DFT results

Nb2MoCo (Fm-3m), (110) surface, 8.8 Å film | hybrid DFT (HSE06) (remark: doubtful) | workfunction: 4.43 eV
Cu2SnP2(10-11) slab (P-3m1), 5.9 Å thick | DFT-LDA | workfunction: 5.00 eV
RhNbO4 (I41md), (100) surface, 10.1 Å film | WC | workfunction: 6.17 eV
NiCuAl2(110) slab (Fm-3m), 6.2 Å thick | DFT-LDA | workfunction: 4.96 eV
Sr6Pt2Pd(10-10) slab (P-31m), 12.7 Å thick | DFT-LDA | workfunction: 2.08 eV
LaAg4Al2, (100) film, ≈10-Å-thick layer with the outermost Ag substituted by Cu, indices in the ordered crystal's lattice basis | DFT (r2SCAN) | workfunction: 3.86 eV
LaRuNAs(100) slab (P4/nmm), 8.1 Å thick | DFT (PBEsol) | workfunction: 3.34 eV
B19 MoPt(110) slab, 8.1 Å thick | rMS-RPBEl | workfunction: 4.36 eV
NbV2Mo(110) slab (P4/mmm), 6.5 Å thick | HSE12 | workfunction: 4.84 eV
hcp Sn (P63/mmc), (0001) surface, 16.0 Å film | DFT (r2SCAN) (remark: doubtful) | workfunction: 4.32 eV [experiment: Sn (I41/amd): work function 4.4 eV (clean surface in vacuum)]
Zr2TiRuN4(010) slab (P21/m), 8.0 Å thick | DFT (r2SCAN) | workfunction: 3.21 eV
HRhS2, substitutional arsenic impurity at the sulfur site (As_S) (4-fold site) in a sheet, on 1 of 16 sublattice sites | DFT-LDA (remark: doubtful) | workfunction: 5.52 eV
CaPtGa2(001) slab (Cmcm), 6.9 Å thick | DFT (PBEsol) | workfunction: 3.95 eV
TaRh3(0001) slab (P63/mmc), 8.8 Å thick | DFT (r2SCAN) | workfunction: 4.93 eV
Ru2Co2NiSi10, (110) film, about 9 Å thick (on the ordered crystal's own axes), with W for the outermost Co | vdW-DF | workfunction: 4.07 eV
BaSn3(0001) slab (P63/mmc), 5.4 Å thick | DFT (PBEsol) | workfunction: 2.94 eV